{"compound": "undercoordinated C site (three Si neighbors, one dangling bond) to which O has been added near the boundary between SiO₂ and the polar planes of 4H-SiC", "system": "distance from interface 2 1.0 Å, within 4H-SiC, (0001̄) C-face in contact with SiO₂", "method": "HISS", "remark": "one site in one model; a lower structure may be missing; the passivant also bonds to other atoms; the same calculation in HSE06 missed its lab check", "transition level above valence band of 4H-SiC (0/-1) [eV]": 2.03}
{"compound": "SiH₄* → SiH₃* + H* on CsCl-type RuSi(110), Ru/Si termination, 6.2 CO per nm² precoverage", "system": "cell cross-section 0.97 nm^2", "method": "harmonic transition-state theory on rev-vdW-DF2", "remark": "this method missed its lab check on clean surfaces' barriers", "log10 of the backward rate constant in s⁻¹ (300 °C, per site at unit coverages)": 4.8, "log10 of the reaction probability per collision from the gas (300 °C, if the layer doesn't block it)": -0.4}
{"compound": "bare SnO₂(110) in the rutile structure", "system": "ordered monolayer of the carboxylic acid C13H10O2 (R-COOH → RCOO* + H*, R = biphenyl-4-yl, H* on a surface anion), 3.11 molecules per square nanometre, with 2 in the computational cell", "method": "BEEF-vdW on rev-vdW-DF2 geometries", "remark": "not checked against measurements; sensitive to the slab's thickness", "reaction energy per molecule (from the uncoated surface and the gas, negative if favourable) [eV]": -2.41}
{"compound": "interstitial fluorine near the interface between amorphous HfO₂ and the underlying amorphous InGaZn₄O₇", "system": "0.0 Å into the amorphous InGaZn4O7 from interface 1, bonded to 2 Hf + 1 Zn at charge -1", "method": "r2SCAN meta-GGA", "remark": "one site in one model; shallow levels aren't counted; includes a wider rearrangement of the stack", "stable charge across the gap of amorphous InGaZn4O7 [e]": -1}
{"compound": "fluorinated β-Ga₂O₃(010) with 11.6 F/nm²", "system": "ligand transfer F* + TiBr4 → Br* + TiFBr3, which hands Br to a top Ga atom (originally bonded to 3 F and 2 O), 1.37 nm^2 surface supercell", "method": "ωB97M-V//r2SCAN+rVV10", "remark": "r2SCAN+rVV10 missed its lab check on barriers; a higher saddle may lie on the way; a more strongly bound state lies off this path; the surface is metastable, as it has a lower form", "overall barrier (largest rise from any state to a later one, desorption included) [eV]": 0.72}
{"compound": "reaction NiCp(NO)* → Ni(NO)* + (Cp)* on Si-terminated NiSi2(111) precovered with 15.6 Si per nm²", "system": "cell cross-section 1.15 nm^2", "method": "rev-vdW-DF2", "remark": "this method missed its lab check on clean surfaces' barriers; the surface itself rearranges; only an estimate, as no saddle converged", "activation barrier from the adsorbed reactant [eV]": 1.08, "energy of the transition state relative to the gas-phase reactant [eV]": -0.32}
{"compound": "ordered Ga₀.₇₅Al₀.₂₅P", "space_group": "P4̄3m, #215", "system": "Cr-for-Ga substitution, ordered phase of the alloy", "method": "DD-RSH-CAM", "remark": "a charge may not be stable; this method missed its lab check", "lowest stable charge [e]": -2}
{"compound": "single PtSe₂ sheet placed on a single polar sheet of CuGaP₂Se₆", "system": "√3×√3 on 1×1 cells, rotated by 30°, the polar layer strained to fit", "method": "r2SCAN+rVV10", "remark": "not checked against measurements", "biaxial strain of the CuGaP2Se6 layer [%]": 1.1, "magnitude of the electrostatic potential step across a lone CuGaP2Se6 layer on this lattice [V]": 0.354, "biaxial strain of the PtSe2 layer [%]": 0.00}
{"compound": "ZnO:Ca (8.33 cat%), layered hexagonal structure with the layers fixed flat", "system": "in-plane lattice fixed to that of wurtzite (0001) at +3% biaxial strain, one Zn₄₄Ca₄O₄₈ special quasirandom structure", "method": "r2SCAN+rVV10", "volume per cation site [Å³]": 22.75, "c/a ratio": 1.374, "mean in-plane stress (positive if tensile) [GPa]": -7.0}
{"compound": "α-quartz SiO₂(0001) with 9.7 geminal OH groups per nm²", "system": "etch step (*O)2SiF(OH) + HF(g) + NH3(g) → (*O)SiF2(OH) + *OH + NH3(g) (HF breaking the Si-O back bond, with NH3 as the proton's relay), 1.44 nm^2 surface supercell", "method": "HSE06-D3(BJ)//r2SCAN+rVV10", "remark": "not checked against measurements; a proton is already shared or passed in the adsorbed state", "co-adsorption energy of both molecules before reaction (negative if bound) [eV]": -1.34}
{"compound": "otherwise H-covered 2×1 surface of diamond(001)", "system": "reaction BH3(g) → BH2* + H* (dissociative adsorption) at the two atoms of one dimer (bare C and bare C), periodic surface cell, 1.01 nm²", "method": "RPBE//r2SCAN+rVV10", "remark": "not checked against measurements", "adsorption energy before reaction (negative if bound) [eV]": 0.03, "reaction energy (from the separated reactants to the product) [eV]": -2.99}
{"compound": "single Ir adatom on the bare wurtzite ZnO(101̄0) surface", "method": "HSE06+D3(BJ)//r2SCAN+rVV10", "remark": "the same calculation in r2SCAN+rVV10 missed its lab check on metal adatoms; the adatom is metastable, as it's lower once it enters or rearranges the surface", "adsorption energy from the free atom (negative if bound) [eV]": -2.626}
{"compound": "gaseous W(NO)", "system": "name: nitrosyltungsten", "method": "binary-encounter-Bethe (BEB) theory on G0W0 levels//ωB97X-D3(BJ)", "remark": "not checked against measurements; a ground state's spin is unsure; spin-contaminated", "total electron-impact ionization cross section at 70 eV [Å²]": 10.7, "total electron-impact ionization cross section at 100 eV [Å²]": 10.3, "total electron-impact ionization cross section at 200 eV [Å²]": 8.20, "total electron-impact ionization cross section at 500 eV [Å²]": 4.86, "total electron-impact ionization cross section at 1000 eV [Å²]": 2.96}
{"compound": "dissociation of adsorbed CH₃ into adsorbed CH₂ and H on Mo(321) with 7.2 preadsorbed CH₃ per nm²", "system": "cell cross-section 1.11 nm^2", "method": "harmonic transition-state theory on RPBE//rev-vdW-DF2", "remark": "the search may have missed a lower arrangement of the layer", "log10 of the forward rate constant in s⁻¹ (200 °C)": 9.5, "log10 of the forward rate constant in s⁻¹ (300 °C)": 10.1, "log10 of the forward rate constant in s⁻¹ (400 °C)": 10.5, "log10 of the backward rate constant in s⁻¹ (300 °C, per site at unit coverages)": 4.9}
{"compound": "ordered Hf₀.₅Zr₀.₅O₂", "space_group": "P1̄, #2", "system": "W-for-Hf substitution, ordered phase of the alloy", "method": "HSE06 hybrid DFT", "remark": "a charge may not be stable; the carriers may be the host's own", "lowest stable charge [e]": -4}
{"compound": "surface reaction HfH(NH)Cl_ads → HfH(NH)_ads + Cl_ads on HfN(100), Hf/N termination", "method": "RPBE//rev-vdW-DF2", "activation barrier from the adsorbed reactant [eV]": 0.98}
{"compound": "rhombohedral Bi2Se3", "space_group": "R-3m", "system": "Sc on Bi's site, with the pure elements as reservoirs", "method": "HSE06 hybrid DFT", "remark": "a hybrid suits this metal reservoir poorly; not checked against measurements", "formation energy with Fermi level in mid gap [eV]": -3.81, "most stable charge with Fermi level in mid gap [e]": 0.00, "formation energy with Fermi level at valence band top (charge 0) [eV]": -3.81}
{"compound": "interstitial oxygen near the interface between amorphous HfO₂ and the underlying amorphous In₂O₃", "system": "1.7 Å into the amorphous HfO2 from interface 2, bonded to 2 In + 1 O at charge +2, bonded to 2 Hf + 1 In at charge -2, Fermi level at the VBM of amorphous In2O3, against O2 molecules", "method": "HISS", "remark": "one site in one model; the defect moves or rebonds away from this site; not converged with the cell's size; not checked against measurements", "formation energy (charge -1) [eV]": 3.44}
{"compound": "amorphous In-Ga-O with In:Ga = 1:2", "system": "Ga atom (bonded to 5 O; 2.47 Å from the defect) at interstitial H (charge +1; as a hydroxyl; nearest metals Ga at 2.3 Å, Ga at 2.5 Å, Ga at 2.6 Å, In at 2.8 Å and In at 2.9 Å)", "method": "LAK on r2SCAN geometries", "remark": "such values missed their lab check; a learned potential made the glass", "quadrupole coupling C_Q of ⁷¹Ga [MHz]": -15.7}
{"compound": "the transition state of the gas-phase reaction Hf(CH3O)3Cp + SiH(OSiH3)3 → HfH(CH3O)3 + Si(OSiH3)3(cyclo[CHCHCHCHCH])", "system": "singlet path; second reactant: a molecular model of a hydride; surface modeled: silica", "method": "ωB97X-D3(BJ)", "remark": "another of the model's groups binds in the highest saddle, which may lie too low", "magnitude of the imaginary frequency [cm-1]": 85, "Hf-Si distance (additional bond between the two reactants) [Å]": 2.98, "Hf-Si Mayer bond order (additional bond between the two reactants)": 0.15, "Hf-O distance (additional bond between the two reactants) [Å]": 2.30, "Hf-O Mayer bond order (additional bond between the two reactants)": 0.28, "C-Si distance (additional bond between the two reactants) [Å]": 2.60}
{"compound": "fluorinated monoclinic HfO₂(1̄11) surface with 18.3 F atoms per nm²", "system": "recoil ejection of F from the surface, θ = 50° from the outward normal, φ random over open azimuths, highest atom F bound to the surface by 1 F-Hf bond, 1.31 nm² cell, T = 0 K", "method": "r2SCAN molecular dynamics", "remark": "not checked against measurements; a weaker kick sends it skimming sideways, and might free it in the end", "threshold recoil energy [eV]": 10.7, "ratio of the threshold recoil energy to the frozen-atom removal energy": 1.49}
{"compound": "amorphous In-Ga-Zn-O (In:Ga:Zn = 1:1:4)", "system": "nearest metal to an H on metal at an O vacancy holding one H (charge -1; with two electrons trapped on metals)", "method": "HSE06 ΔSCF on r2SCAN geometries", "remark": "not checked against measurements; a learned potential made the glass; most sites may ionize in a larger cell; some sites include a lasting rearrangement of the glass; most sites are probably less stable than at charge +1", "scatter (1σ) of the core-level Ga 2p binding-energy shift (over 5 sites where that is Ga) [eV]": 0.24, "scatter (1σ) of the core-level Zn 2p binding-energy shift (over 16 sites where that is Zn) [eV]": 0.28}
{"compound": "bare (11̄02) surface of α-Al₂O₃", "system": "etch step CH3Cl(g) → CH3 (on 1 O) + Cl (on 1 Al) (CH3Cl breaking its C-Cl bond), supercell cross-section 1.22 nm²", "method": "r2SCAN+rVV10", "remark": "not checked against measurements", "activation barrier (from the adsorbed state) [eV]": 1.56, "transition-state energy (relative to the separated reactants) [eV]": 0.75, "reverse barrier [eV]": 1.95}
{"compound": "reaction Ni(CH2CHCH2)(Cp)* → Ni(CH2CHCH2)* + (Cp)* on Ni-terminated δ-Ni2Si(100) (axes b < a < c) precovered with 7.6 H per nm²", "system": "cell cross-section 1.05 nm^2", "method": "rev-vdW-DF2", "remark": "this method missed its lab check on clean surfaces' barriers; the layer rearranges into a higher form than its reference, and a lower one may exist; it binds differently on the clean surface", "energy of the transition state less that on the clean surface, both relative to the gas [eV]": 1.17}